tetragonal GaAl2CuMn2 in No. 139 by DFT-PBEsol (remark: doubtful) → spin polarisation near the Fermi level -25.26 %
D022 VPt3 in I4/mmm by HISS → theoretical energy gap 0.00 eV
orthorhombic TlRbF2 in No. 38 by optB88-vdW (remark: doubtful: it relaxed to a cell whose proportions differ from the given one's by over 8%) → average volume per atom 22.6 A^3/atom
Ti3W5 in Im-3m by hybrid DFT (HSE06) → average volume per atom 15.8 A^3/atom